Simulation summary

Within PBE+D3(BJ), Pt₃SSe₉Ta₂ (P3m1) is found to have an electronic density of states near the Fermi level (within about 0.4 eV) of 0.378 states/eV per atom.
Within SCAN, Co₂GeNi₂Si (Pm) is found to have an electronic density of states near the Fermi level (within about 0.4 eV) of 0.700 states/eV per atom.
Within DFT-PBE, TiWN2 (P-6) is found to have an electronic density of states near the Fermi level (within about 0.4 eV) of 0.165 states/eV per atom.
HfW2TiO8 (P2/m) (-1.2% biaxial strain in the (001) plane) was studied in DFT-PBEsol, where its electronic density of states near the Fermi level (within about 0.4 eV) equals 0.503 states/eV per atom, its total energy per atom referenced to zero strain equals 2.578 meV atom⁻¹ and its average in-plane normal stress (+ tensile, − compressive) equals -2.904 GPa.